| crystal | space group | system | functional | remark | result |
|---|---|---|---|---|---|
| Hf2Mn3Ge | P63/mmc | - | r²SCAN | doubtful: the cell is unstable against strain in DFT | B0 46 GPa |
| Mg2RuIn | P63/mmc | (0001) surface, 12.5 Å film | HSE06 | - | vacuum work function 3.27 eV |